Formula; System; Functional; Remark; Distance from the attacked Si to the leaving H [Å]; Distance from the attacked Si to the molecule's N [Å]; Distance from the molecule's N to the transferred H [Å]; Distance from the leaving H to the transferred H [Å]
silicon-rich amorphous SiN:H containing 13 at.% hydrogen (modeled as Si52N56H16); reaction Si-H + NH3 → Si-NH2 + H2 of one molecule with one Si-H bond, at one 1.48 Å bond picked for a low transition state, with the attacked Si bonded to 1 H and 3 N, and the leaving H to 1 Si, at the transition state; r2SCAN+rVV10; "the glass is a bond-switching model; other bonds change too; a higher saddle may lie on the way"; 2.96; 1.79; 1.27; 0.95